Calculated properties

Pd-Cd-Ga compound Pd₈Cd₃Ga [P1] | GGA-PBEsol | density of states within about 0.4 eV of the Fermi level 0.408 states/eV per atom | energy of mixing from Pd2Cd and Pd2Ga in the C2/m structure 1.730 meV/atom
Zr-Mo-Al compound ZrMoAl₆ [P4/mmm], Nb_Zr, site fraction 1/4 | r²SCAN | density of states within about 0.4 eV of the Fermi level 0.320 states/eV per atom
L12 Pt₃Fe, Sc_Pt, site fraction 1/24 | HSE (remark: not the ground state) | density of states within about 0.4 eV of the Fermi level 0.395 states/eV per atom | spin polarisation near the Fermi level -22.12 % | largest spin moment on one atom 3.832 μB
indium tin selenide (InSn₃Se₄) [P4/mmm], Sn_Se× (next to 1 In and 5 Sn), calculated in a cell of 32 atoms | optPBE-vdW | density of states within about 0.4 eV of the Fermi level 0.290 states/eV per atom